Simulation summary

compound  system  theory  remark  O 1s BE shift referenced to the oxygen-on-nitrogen defect with charge +1 [eV]
GaN (gallium nitride)  pair made of a substitutional oxygen impurity at the nitrogen site and a substitutional aluminum impurity at the gallium site (O_N–Al_Ga), charge +1, atom: O with 1 Al at 1.90 Å and 3 Ga at 2.06 to 2.08 Å, part of the defect  HSE06 ΔSCF on r2SCAN geometries  such values missed their lab check  0.12